Simulation summary

orthorhombic HfTaB2(001) surface [Amm2] | r²SCAN | E_surf: 2.84 J/m^2
hexagonal MnCuGa(0001) surface [P63/mmc] | r²SCAN | E_surf: 1.49 J/m^2